Computed values

HSE06 (partly with r²SCAN force constants) + T-matrix and Boltzmann transport run on diamond-cubic Ge, Li_{Ge} center, 1E20 defects/cm3 of charge -3, Li shifted off its lattice site (interstitial-like, adjacent vacancy), phonon scattering by carriers not included (remark: the same calculation in r2SCAN missed its lab check on dopants that give free carriers; rough, as its electronic state depends on the k-points; rough, as an atom is too loosely held to be harmonic) finished: mean rate of pure mass-difference scattering of phonons by defects at 0.5 THz = 0.0083 ns⁻¹, mean rate of pure mass-difference scattering of phonons by defects at 1 THz = 0.13 ns⁻¹, mean rate of pure mass-difference scattering of phonons by defects at 1.5 THz = 0.73 ns⁻¹, mean rate of pure mass-difference scattering of phonons by defects at 2 THz = 4.1 ns⁻¹, mean rate of pure mass-difference scattering of phonons by defects at 3 THz = 29 ns⁻¹, mean rate of pure mass-difference scattering of phonons by defects at 4 THz = 56 ns⁻¹
rev-vdW-DF2 run on reaction Ru(acac)3* + O* → Ru(acac)2* + CH3C(O)2CHC(CH3)O* on Ru(0001), acac: acetylacetonate (remark: the saddle is only one stage's, and another may be higher; DFT didn't follow the whole path) finished: Ru-O bond length in the transition state (breaking bond) = 2.08 angstrom, TS C···O distance (bond formation) = 1.65 angstrom, magnitude of the imaginary frequency at the transition state in the rigid-slab approximation = 217 cm⁻¹, net Bader charge of the adsorbate at the transition state = -2.00 e, ZPE difference between transition state and initial state = -0.02 eV
r2SCAN run on Cl at the Σ3 (111)[1-10] symmetric tilt grain boundary (coherent twin) in fcc Cu, substituting for Cu, 1.51 solute atoms per nm² (remark: the solute's site lies off the boundary plane) finished: d_min(Cl-Cu) = 2.57 angstrom, net atomic charge of the Cl solute from Bader analysis = -0.60 e, normal expansion relative to the clean grain boundary = 0.08 angstrom
PBE0-D3(BJ)//ωB97X-D3(BJ) run on gas-phase dissociation BCl(OMe) → BCl + OCH3 (remark: not checked against measurements) finished: bond dissociation energy at 0 K = 4.27 eV
rev-vdW-DF2 run on Al_4 adsorbed on 4H-SiC(0001) precovered with 1 ML of H (one atop each topmost Si), lowest-energy geometry found, no chemical reaction with the support (remark: the same calculation in r2SCAN+rVV10 missed its lab check; a larger cell may hold a lower, longer shape) finished: cluster binding energy per atom vs. separated adatoms on the surface (positive = bound) = 1.28 eV, adatom detachment energy (one atom, final state an isolated adatom) = 2.21 eV, energy per atom relative to the bulk metal = 1.66 eV, average energy per atom needed to remove all atoms of the cluster from the surface to vacuum as free atoms = 1.68 eV, binding energy relative to separate adsorbed clusters of 2 and 2 atoms (positive if bound) = 2.55 eV
HSE06 run on Y-doped wurtzite Al0.75Sc0.25N with Y on 8.33% of cation sites, fully relaxed, single Al32Sc12Y4N48 SQS (remark: this method missed its lab check) finished: computed VBM–CBM gap (counting any defect levels) = 4.53 eV
RPBE run on a 5-atom Au cluster on Ti(0001), unreacted with the surface (remark: the same calculation in r2SCAN+rVV10 missed its lab check; the slab's magnetism may be an artefact) finished: energy of the heaped or upright form less the flat-lying form = 1.45 eV
r²SCAN on HSE06 geometries run on diamond cubic Si (Fd-3m), nearest-neighbor As_{Si}–F_{i} pair, charge +1, spin 1/2, about Cs symmetry, nucleus: Si with 4 Si at 2.35 to 2.36 Å, 4.4 Å from the atom with the most spin (remark: this charge is never the stable one; probably depends on the cell's size) finished: net unpaired spin inside the atomic Voronoi polyhedron = 0.003 electrons
PBEsol ΔSCF on r²SCAN+rVV10 geometries run on bare NiAl(110), surface Ni atom (bonded to 8 Al and 6 Ni; 2.1 Å below the surface's top heavy atom; one of 8 alike) (remark: its lab check passed, but had no case like this) finished: BE(Ni 2p3/2) relative to the Fermi edge with single-line experimental calibration = 852.82 eV, XPS chemical shift of Ni 2p3/2 from the substrate component = -0.05 eV
PBEsol (partly with r²SCAN force constants) + T-matrix and Boltzmann transport run on diamond (C), Co_{C} center, q = +1, without phonon-carrier scattering (remark: the same calculation in r2SCAN missed its lab check on dopants that give free carriers; rough, as it's largely extrapolated to long waves; from a small supercell, whose images affect the defect strongly) finished: phonon thermal conductivity at 300 K and a defect density of 1 × 10²¹ cm⁻³ = 187 W/(m K)
HSE06-D3(BJ) run on β-Si3N4(0001) with 6.0 NH2/nm² and 6.0 NH/nm², band of the antisymmetric deformation of CH3 bonded to Si (4 modes per cell) at the reacting site after the step N-H* + SiMe3Cl → N-SiMe2Cl* + CH4, cell area 1.5 nm² (remark: not checked against measurements; the product may have lower forms) finished: IR intensity per cell with the field normal to the surface = 6.7 km/mol
CCSD(T) with measured sublimation enthalpies and rev-vdW-DF2's formation energy of the solid run on heterogeneous reaction MoO2Br2(gas) + 5 SiH4(gas) → MoSi2(solid) + SiBr2(gas) + 2 SiO(gas) + 10 H2(gas) finished: reaction enthalpy ΔH at T = 298 K = -0.01 eV
B2GP-PLYP-D3(BJ)//ωB97X-D3(BJ) run on S-atom loss on electron ionization of gaseous MoSCl4 (products: MoCl4⁺ + S + 2 e⁻) (remark: not checked against measurements) finished: reaction threshold energy from thermochemistry at 0 K = 12.00 eV
r²SCAN+rVV10//rev-vdW-DF2 run on CNH* → NH* + C* step on the tetragonal WSi2(112) surface with Si termination (remark: the same calculation in rev-vdW-DF2 missed its lab check; the surface itself rearranges; the barrier may be too low, as DFT didn't follow the whole path) finished: activation barrier relative to the adsorbed reactant = 0.96 eV
PBE0-D3(BJ)/SMD//B3LYP-D4 run on aqueous-phase hydrolysis of the Si-O linkage by H3O⁺ in the Si(OH)3-OSi(OH)3 cluster representing SiO2, 1 M etchant, 3 more waters treated explicitly, associative channel (remark: this method missed its lab check; probably too high, as the hydronium must stay beside the bond) finished: overall free-energy barrier ΔG‡ (25 °C, largest climb from the reactants or any earlier minimum) = 89.9 kJ/mol, log10 of the pseudo-first-order Eyring rate constant per bond in s⁻¹ at 25 °C and 1 mol/L etchant = -3.0
HSE06 on r²SCAN geometries run on amorphous Ga-Zn oxide (Ga:Zn = 5:1), Ga atom (bonded to 5 O; 3.56 Å from the defect) at an O vacancy holding one H (charge -1; as H on metal; the missing O was bonded to 2 Ga and 1 Zn; nearest metals Ga at 1.2 Å, Ga at 1.8 Å, Zn at 2.5 Å, Ga at 3.3 Å and Ga at 3.3 Å) (remark: such values missed their lab check; a learned potential made the glass; metals trap two of the electrons, and in HSE06 such forms are almost never as stable as charge +1; the sign means little, as η is near 1) finished: gallium-71 quadrupolar coupling C_Q = -15.4 MHz
transition-state theory on r²SCAN+rVV10 (no better than guessing on published processes) run on adsorbate-free Si(100) with dimers buckled in a p(2×2) pattern relative to a-Al2O3 (OH coverage 7.2 nm⁻²), initial uptake of BCl3 with no inhibitor, precursor pressure of 10 Pa (remark: this method missed its lab check on sticking probabilities; first steps on ideal surfaces, not a film's selectivity; one patch of a glass that a learned potential made; the limits are for a further step that takes 1 s or no time; the slab has a lower form; this approach missed its lab check on selectivity; uptake on bare Si may be too high) finished: lower limit of the log10 uptake rate ratio (bare Si/Al2O3) at 500 °C = -1.4, lower limit of the log10 uptake rate ratio (bare Si/Al2O3) at 600 °C = -3.0, upper bound on log₁₀[r_uptake(bare Si)/r_uptake(Al2O3)] at T = 500 °C = 0.0, upper bound on log₁₀[r_uptake(bare Si)/r_uptake(Al2O3)] at T = 600 °C = 0.0
ωB97M-V/SMD//B3LYP-D4 with 12 explicit outer waters run on reaction [Zn(H2O)6]²⁺ + C2H3N3 ⇌ [Zn(C2H3N3)(H2O)5]²⁺ + H2O in aqueous solution, ligand, in any protonation state: 1,2,3-triazole (remark: this method missed its lab check; the method's mean absolute error on like measurements is 1.8 log units) finished: lg K for complex formation at 25 °C = 2.3, standard Gibbs energy of reaction (ΔrG°) at 25 °C = -13.1 kJ/mol
r²SCAN+rVV10 run on a-WO3 surface (4.1 OH nm⁻²) representing the native oxide of tungsten, reaction O-[C3H9Si]* + MoO2Cl2 → O-MoOCl2(O[C3H9Si])* at a full inhibitor layer of (dimethylamino)trimethylsilane (bound by SiMe3(NMe2) + H* → SiC3H9* + C2H7N; 2.7 per nm²), less one molecule per cell,, 1.46 nm² supercell (remark: one patch of a glass that a learned potential made) finished: shorter reacting Si-O distance at the transition state = 1.94 angstrom, d_long(Si-O) of the reacting pairs at the TS = 1.94 angstrom, reacting Mo-O distance at the transition state = 3.20 angstrom
r2SCAN run on Ag self-diffusion along the Σ17 (410)[001] symmetric tilt grain boundary in fcc Ag (remark: this method missed its lab check; may depend on the cell's width) finished: energy barrier for migration of silver self-interstitials parallel to [1-40] = 0.79 eV
TASK on r²SCAN geometries run on Sc-doped ZnO (P63mc, 2.78% of Zn sites substituted, 1.2×10²¹ cm⁻³), periodic dopants in the neutral charge state, lattice vectors of the r2SCAN-relaxed undoped host, spin-orbit effects omitted (remark: not checked against measurements) finished: valence-band shift ΔEv relative to the undoped crystal, aligned at the host cores = -0.023 eV, fraction of spectral weight preserved at the valence band edge = 89 %, Sc character of the VBM = 0.1 %, doping-induced conduction band edge shift (aligned at the host cores) = -0.015 eV, unfolded spectral weight of the conduction band minimum = 99 %, Sc contribution to the conduction band minimum = 0.9 %
HSE06 on r²SCAN+rVV10 geometries run on Pca2_1 HfO2:(La,Ce) with 6.25% La and 3.12% Ce on the cation sublattice and 1.56% charge-compensating V_O on the O sublattice, unstressed, a single quasi-random Hf29La2CeO63 supercell, uniform P reversal in which polar and spacer layers trade places (remark: not checked against measurements; may be too low, as this method's own top may lie elsewhere; another path to the same state is lower) finished: polarization reversal barrier = 43.5 meV per formula unit
ωB97M-V/C-PCM//B3LYP-D4 run on NH3-mediated Si–O bond scission in the SiO2 model cluster SiF3-OSiH3 in water, 1 M etchant, 3 more waters treated explicitly, associative channel (remark: this method missed its lab check) finished: effective activation Gibbs energy at 25 °C (maximum rise above the lowest preceding minimum, reactants and off-path minima included) = 77.4 kJ/mol, log10 of the pseudo-first-order Eyring rate constant per bond in s⁻¹ at 25 °C and 1 mol/L etchant = -0.8
LAK ΔSCF on r²SCAN geometries run on amorphous InGaZnO4 (cooled at 3 K/ps), In atom (with a share of the trapped electrons; neighbours O at 2.10, 2.25, 2.42 and 2.45 Å; nearest metal Ga at 2.66 Å; 3.48 Å from the defect) at interstitial H (charge -1; as a hydroxyl; nearest metals Ga at 2.4 Å, Zn at 2.5 Å, Zn at 2.9 Å, Zn at 2.9 Å and Ga at 3.1 Å) (remark: not checked against measurements; a learned potential made the glass; metals trap two of the electrons, and in HSE06 such forms are almost never as stable as charge +1; without the cell's charged background, about 0.2 eV higher per unit of positive charge) finished: ΔEB(In 3d) with respect to the pristine-film In average = -0.41 eV